{"compound": "MgZnTe2", "space_group": "I-42d", "system": "Mg vacancy", "method": "r2SCAN+rVV10 with HSE06 band edges", "remark": "further charges may be stable", "(2-/-) defect level above the top of the valence band [eV]": 1.13, "(2-/-) defect level below the bottom of the conduction band [eV]": 1.66}
{"compound": "Nb4VSi3 (niobium vanadium silicide)", "space_group": "I4/mcm", "system": "(110) face, 2 Nb termination above Si", "method": "r2SCAN", "E_vac − EF [eV]": 4.0}
{"compound": "chalcopyrite BeSiN2", "system": "C_N center", "method": "r2SCAN with HSE06 band edges", "no-phonon line energy for electron trapping by the defect in charge state 0 [eV]": 2.57, "relaxation energy E_rel (electron capture, initial charge 0) [eV]": 0.82, "mean phonon energy ħω for electron capture at q = 0 [meV]": 97, "lower bound on the Huang–Rhys factor S for electron capture in charge state 0": 8.4, "classical ΔEb for nonradiative electron capture at charge 0 [eV]": 0.93, "PL peak position for radiative electron capture by the 0 charge state [eV]": 1.74}
{"compound": "K3VO3S", "space_group": "P21/m", "system": "F_O center, Wyckoff position 2e at (0.69, 0.25, 0.52)", "method": "r2SCAN with HSE06 band edges", "(0/+) defect level above the top of the valence band [eV]": 2.24, "(0/+) defect level below the bottom of the conduction band [eV]": 2.10}
{"compound": "LaYTe3 (lanthanum yttrium telluride)", "space_group": "Cmcm", "system": "Y_i center, growth conditions giving the lowest defect formation energy", "method": "r2SCAN+rVV10 with HSE06 band edges", "remark": "further charges may be stable", "defect formation energy E^f for a mid-gap Fermi level [eV]": 1.00}
{"compound": "Ga2SiS", "space_group": "I-42d", "system": "Mg on Ga's site", "method": "r2SCAN with HSE06 band edges", "(0/+) defect level above the top of the valence band [eV]": 0.18, "(0/+) defect level below the bottom of the conduction band [eV]": 1.94, "(-/0) defect level above the top of the valence band [eV]": 0.76, "(-/0) defect level below the bottom of the conduction band [eV]": 1.35}
{"compound": "AuSbO3", "space_group": "C2/m", "system": "Au on Sb's site", "method": "r2SCAN with HSE06 band edges", "remark": "The perfect crystal gains by a distortion that a defect or a carrier set off in another calculation, so it is probably unstable at 0 K, and these numbers are for the undistorted form", "N_unpaired (q = 0)": 2, "N_unpaired (q = -1)": 1}
{"compound": "LaCrO3 (lanthanum chromium oxide)", "space_group": "R-3c", "system": "(10-14) face, O termination above LaCrO, from the bulk band edges", "method": "r2SCAN+U", "electron affinity [eV]": 2.5}